Computed values

r2SCAN predicts that Ca2NbPt4Ge3 (space group P-4m2) has an interband ε2 (0.5 eV) of 59, an interband ε2 (0.75 eV) of 31, an interband ε2 (1 eV) of 23, an interband ε2 (1.25 eV) of 18, an interband ε2 (1.5 eV) of 20 and an interband ε2 (2 eV) of 17.
r2SCAN+U gives trigonal CoGeIrO₆ (space group P3̄1c) a volume of 10.4 Å³/atom.